Calculated properties

the gas-phase reaction Al(N(CH3)2)2(EtCp) → Al(cyclo[C(CHCH3)CHCHCHCH])(N(CH3)2) + HN(CH3)2 was studied in optB88-vdW//PBE0-D3(BJ) (remark: the same calculation in ωB97M-V missed its lab check on main-group barriers; the saddle lies below the separated products), where its transition-state enthalpy relative to reactants at 298 K, one step equals 129.3 kJ/mol.
MoCl5 adsorbed on a full inhibitor layer of (dimethylamino)dimethyl(octyl)silane (bound by SiMe2(nOct)(NMe2) + H* → SiC10H23* + C2H7N; 2.7 per nm²), less one molecule per cell, on non-crystalline Al2O3 with 7.2 surface OH groups per square nanometer (1.11 nm² cell) was studied in HSE06-D3(BJ)//r2SCAN+rVV10 (remark: not checked against measurements; energies may be too low, as the slab itself rearranged; it binds more strongly between the inhibitors; one patch of a glass that a learned potential made; the slab has a lower form), where its adsorption energy for molecular (undissociated) adsorption, negative if favorable equals -1.00 eV.
Mo/Nb(100) (single adatom) was studied in RPBE (remark: the same calculation in r2SCAN+rVV10 missed its lab check on barriers; the saddle is unconfirmed), where its lowest hopping diffusion barrier equals 1.237 eV.
Within a collision-limit estimate on ωB97M-V//PBE0-D3(BJ), the gas-phase reaction MoO2Cl2(thf) → MoO2Cl2 + THF (thf: tetrahydrofuran) (remark: not checked against measurements; at the collision or kT/h limit) is found to have an upper-limit estimate of log10(k_∞ / s⁻¹) at T = 300 °C of 13.1.
In/Cl co-substituted rutile TiO2 (1 Ti-site In and 1 O-site Cl per 8 f.u.) (lowest arrangement found, stress-free, space group Cm, the ideal rutile cell's axes a ≤ b) was studied in PBEsol (remark: not checked against measurements; undoped rutile TiO2 comes out much too soft; includes local shifts around the defects), where its average polar displacement of Ti along a equals 0.102 Å, its mean polar displacement Δ_Ti along b equals 0.077 Å and its mean Ti polar displacement ⟨u_c⟩ equals 0.000 Å.
the aqueous cleavage of the Si-N bond of Si(CH3)(OH)2-NHSiH3 (a cluster model of SiCN) by water (3 further explicit waters, in pure water, associative path) was studied in PBE0-D3(BJ)/SMD//B3LYP-D4 (remark: this method missed its lab check; the change with temperature is unreliable; ωB97M-V's Si-N barriers are far below those from measured etch rates), where its log10(k_Eyring/s⁻¹) per bond at 80 °C in pure water equals -2.7 and its log10(k_Eyring/s⁻¹) per bond at 160 °C in pure water equals -1.6.
Sn-doped monoclinic HfO2 (P21/c) with 3.12% of cation sites substituted (stress-free, one quasi-random Hf31SnO64 cell) was studied in r2SCAN+rVV10 (remark: not checked against measurements), where its isotropic aggregate bulk modulus, (K_V + K_R)/2 equals 190 GPa and its arithmetic mean of the Voigt and Reuss shear moduli equals 102 GPa.
the cleavage of the SiF-Si backbond by HF2⁻ in water at a corner of the H-capped Si10 cage model of Si(111) (3 further explicit waters, etchant at 1 mol/L, associative path) was studied in LC-ωPBE-D3(BJ)/SMD//B3LYP-D4 (remark: this method missed its lab check; no saddle was found, so a constrained structure stands in for it), where its Gibbs free energy of TS2 (Si–Si bond cleavage) relative to the separated reactants at 25 °C equals 102.4 kJ/mol.
The arsenic–boron complex (As_N–B_Ga) in hexagonal GaN (in its lowest form at each charge) was studied in HSE06 (remark: not checked against measurements), where its E_f(strained) − E_f(unstrained) for q = +1 at E_F = E_VBM, hydrostatic ΔV/V_0 = -1.5% equals 90 meV, its E_f(strained) − E_f(unstrained) for q = +1 at E_F = E_VBM, hydrostatic ΔV/V_0 = +1.5% equals -92 meV, its strain-induced shift in formation energy under -2% in-plane biaxial strain on (001), q = +1, E_F = E_VBM equals 212 meV, its strain-induced shift in formation energy under +2% in-plane biaxial strain on (001), q = +1, E_F = E_VBM equals -124 meV, its strain-induced shift in formation energy for the lowest-energy defect orientation, uniaxial stress along [100], -1% strain, q = +1, E_F = E_VBM equals 61 meV and its strain-induced shift in formation energy for the lowest-energy defect orientation, uniaxial stress along [100], +1% strain, q = +1, E_F = E_VBM equals -18 meV.
Within DD-RSH-CAM + a hydrogenic model with r2SCAN's band mass, indium incorporated on the zinc sublattice (In_Zn) in B4 OZn (remark: the host's gap may be too wide; this method missed its lab check) is found to have a trap level E_t − E_v (+1/0) of 3.91 eV and a donor ionization energy (+1/0) of 0.03 eV. When OZn (P63mc) is measured, the defect level below the conduction band is 63.2 meV (for In, donor, Zn site) and the defect level below the conduction band is 63.2 meV (for In, donor, In on Zn site, photoluminescence).
Within RPBE//rev-vdW-DF2, decomposition of adsorbed SiH2CH3 to adsorbed CH3 and adsorbed SiH2 on the Ni(111) surface (remark: not checked against measurements) is found to have a surface reaction energy ΔE, each adsorbate in its own cell of 0.75 eV.
Within r2SCAN, an O atom (bonded to 4 In; 3.18 Å from the defect) at an O vacancy (charge +2; the missing O was bonded to 4 In; nearest metals In at 2.1 Å, In at 2.2 Å, In at 2.9 Å, In at 3.0 Å and In at 3.9 Å) in In2O3 in the amorphous phase (remark: such values missed their lab check; a learned potential made the glass) is found to have a C_Q(¹⁷O) of -3.37 MHz and an EFG asymmetry parameter η of 0.43.
Tin incorporated on the silicon sublattice (Sn_Si) in β-N4Si3 (net spin 1 μB at charge -1 and 0 μB at charge -2) was studied in HSE06 (remark: one charge is never the lowest (negative U); it has rearranged away from the named sites; such values missed their lab check), where its lattice relaxation energy in charge state -1, starting from the relaxed structure of charge state -2 equals 1.26 eV and its lattice relaxation energy in charge state -2, starting from the relaxed structure of charge state -1 equals 2.73 eV.
chd adsorbed on Al-terminated Al3Ti(110) (chd: 1,3-cyclohexadiene) was studied in optB88-vdW//rev-vdW-DF2 (remark: the same calculation in rev-vdW-DF2 missed its lab check), where its energy of adsorption (negative = exothermic) equals -0.83 eV and its E_form using CH4 gas and H2 gas as references equals 5.67 eV.
the gas-phase reaction Nb(NtBu)H(NEt2)2 → Nb(NtBu)(NEt2) + HNEt2 was studied in PBE0-D3(BJ), where its transition-state imaginary wavenumber (magnitude) equals 1120 cm^-1, its d(Nb-H) of the breaking bond in the transition state equals 1.922 Å, its d(Nb-N) of the breaking bond in the transition state equals 2.102 Å and its forming N-H bond length in the transition state equals 1.281 Å.
H2 adsorbed on Mo(321) was studied in optB88-vdW//rev-vdW-DF2 (remark: the same calculation in rev-vdW-DF2 missed its lab check), where its energy of adsorption (negative = exothermic) equals -0.41 eV.
the aqueous equilibrium [Pb(C3H4N2)(H2O)3]²⁺ ⇌ [Pb(C3H4N2)(OH)(H2O)2]⁺ + H⁺ (ligand, in any protonation state: imidazole) was studied in PBE0-D3(BJ)/SMD//B3LYP-D4 with 12 explicit outer waters (remark: the same calculation in ωB97M-V/SMD missed its lab check; the method's mean absolute error on like measurements is 2.2 log units), where its pK_a at 25 °C equals 6.3.
the reaction CH2CHCH2* + O* → CH2CHCH* + OH* on Rh(211) was studied in rev-vdW-DF2, where its C–H distance in the transition state, breaking bond equals 1.35 Å, its H-O bond length in the transition state (forming bond) equals 1.27 Å, its abs(ν_imag) at the TS, rigid slab equals 1428 cm^-1, its net Bader charge of the adsorbate at the transition state equals -0.85 e and its ΔZPE‡ (forward) equals -0.19 eV.
the aqueous conversion of [Zr(OH)4(H2O)2] and C10H16N2O8 into [Zr(C10H12N2O8)(H2O)2] with elimination of 4 H2O (ligand, in any protonation state: ethylenediaminetetraacetate) was studied in LC-ωPBE-D3(BJ)/SMD//B3LYP-D4 with no outer waters (remark: not checked against measurements, and ωB97M-V/SMD's mean absolute error on binding constants is 8.1 log units), where its decimal logarithm of the equilibrium constant K at 25 °C equals 37.7.
Within transition-state theory on r2SCAN+rVV10, the reaction O-H* + MoO2Cl2 → O-MoO2Cl* + HCl at a full inhibitor layer of butylphosphonic acid (bound by BuPO3H2 + OH* → PC4H10O3* + H2O; 0.7 per nm²) on methylated a-SiO2 representing SiOCH, with surface densities of 2.8 nm⁻² for Si-CH3 and 1.4 nm⁻² for OH (1.45 nm² cell, gas at 10 Pa) (remark: not checked against measurements; an unconfirmed saddle; one patch of a glass that a learned potential made; the separated products may be too high; the slab may have a lower form; with estimated vibrations) is found to have a log10(r_net / s⁻¹) per site at 250 °C, competing reactions neglected of -7.3, a log10(r_net / s⁻¹) per site at 400 °C, competing reactions neglected of -5.8 and a log10(r_net / s⁻¹) per site at 550 °C, competing reactions neglected of -4.7.
Within r2SCAN, oxygen interstitial (O_i) in a-In-Ga-Zn-O with In:Ga:Zn = 2:1:1 (charge -1, with O bonded to Ga at 2.05 Å, Zn at 2.09 Å, In at 2.19 Å, In at 2.51 Å) (remark: a learned potential made the glass) is found to have a Bader charge on that O atom of -1.08 e.
Within harmonic transition-state theory on rev-vdW-DF2, decomposition of adsorbed CH2CCH to adsorbed CH2C and adsorbed CH on the Cu(111) surface (remark: this method missed its lab check on barriers) is found to have a lg(k_fwd/s⁻¹) at 200 °C of -4.6, a lg(k_fwd/s⁻¹) at 300 °C of -1.7, a lg(k_fwd/s⁻¹) at 400 °C of 0.4 and a log10 of the reverse rate constant in s⁻¹ at 300 °C, per site at unit coverages of 9.6.
the gas-phase dissociation AsHPh → AsH + Ph was studied in ωB97M-V//ωB97X-D3(BJ) (remark: not checked against measurements), where its energy required to break the bond at T = 0 K equals 3.10 eV.
the gas-phase ion-pair formation e⁻ + ZrCp(OH)3 → Zr(OH)3⁺ + Cp⁻ + e⁻ was studied in r2SCAN-D4//ωB97X-D3(BJ) (remark: not checked against measurements), where its thermodynamic energy threshold E_thr at 0 K equals 8.43 eV.
Within ωB97M-V//ωB97X-D3(BJ), the gas-phase oxidative addition Ru(dmbd)(CO)2 + CH3OH → RuH(CH3O)(dmbd)(CO)2 (dmbd: 2,3-dimethylbutadiene) (remark: this method missed its lab check on transition metals' reaction enthalpies; a species has a lower, rearranged form; the path may end in a higher isomer of the product) is found to have an enthalpy of reaction at 298 K of 5.2 kJ/mol, a ΔG_rxn (100 °C, 1 bar) of 71.0 kJ/mol, a ΔG_rxn (200 °C, 1 bar) of 88.7 kJ/mol, a ΔG_rxn (300 °C, 1 bar) of 106.2 kJ/mol and a ΔG_rxn (400 °C, 1 bar) of 123.4 kJ/mol.
Within HSE06 on r2SCAN+rVV10 geometries, HfO2 (polar orthorhombic Pca2₁) doped with Al on 6.25% of the cation sublattice and charge-balanced by vacancies on 1.56% of O sites (stress-free, one quasi-random Hf30Al2O63 cell, uniform polarization reversal with oxygen crossing the cation planes, through Pbcm) is found to have a calculated band gap E_g (at the transition state) of 5.16 eV.
Within RPBE + Boltzmann transport with electron-phonon scattering, NaCl-type SbSn (remark: the same calculation in r2SCAN missed its lab check on Hall coefficients for a constant mean free path; without dispersion, so weakly bound layers or chains may lie too far apart; the phonons aren't converged) is found to have a weak-field ordinary Hall coefficient at 295 K of -1.26 ×10⁻¹⁰ m³/C and a phonon-limited μ_H(295 K) of 8.8 cm²/Vs.
Within r2SCAN+rVV10, a Si atom (bonded to 3 Cl and Si, and to O and Ru of the surface) of intact adsorbed Si2Cl6 on Ru(0001) surface with a 1/4 ML p(2×2) oxygen adlayer in hcp hollow sites (coverage 0.99 per nm²) (remark: at best metastable, as a reacted form is lower) is found to have a distance from Si to its nearest bonded Cl neighbour of 2.08 Å, a longest Si-Cl bond distance of 2.39 Å, a Si–Si bond length of 2.48 Å, a silicon–oxygen bond distance to the surface of 1.78 Å, a silicon–ruthenium bond distance to the surface of 2.49 Å and a height z (z = 0 at the top heavy atom of the adsorbate-free surface) of 1.3 Å.
Within rev-vdW-DF2, the reaction Mo(cyclo[CCHCHCHCH])* → Mo* + cyclo[CCHCHCHCH]* on Si-terminated tetragonal MoSi2(112) (remark: this method puts whole depositions too far uphill) is found to have a surface reaction energy ΔE, each adsorbate in its own cell of 2.08 eV.
the gas-phase dissociative ionization e⁻ + TiCp2Cl2 → TiCpCl2⁺ + Cp + 2 e⁻ was studied in r2SCAN-D4//ωB97X-D3(BJ) (remark: not checked against measurements), where its thermodynamic energy threshold E_thr at 0 K equals 9.88 eV.
Within ωB97X-D3(BJ), gaseous Si2F6 (name: hexafluorodisilane) is found to have a bond length r(Si-F) of 1.580 Å and a separation between the silicon atoms of 2.320 Å.
An O atom (neighbours Ga at 1.95 Å (which has 5 O), In at 2.15 Å (6 O), In at 2.19 Å (5 O), In at 2.31 Å (6 O)) in amorphous In-Ga-Zn oxide (In:Ga:Zn = 4:1:1) (defect-free, quenched sample 2, 1 eV broadening, energy scale calibrated to ZnO's measured peak) was studied in LAK with a full core hole on r2SCAN geometries (remark: such values missed their lab check; a learned potential made the glass), where its O K-edge absorption onset at a cross section of 0.25 Mb equals 532.05 eV, its intensity-weighted mean energy of the O K-edge absorption (528–548 eV) equals 538.32 eV, its position of the 1st of 2 absorption peaks at the O K edge equals 533.5 eV and its energy of the 2nd of 2 peaks in the O K-edge XANES equals 539.0 eV.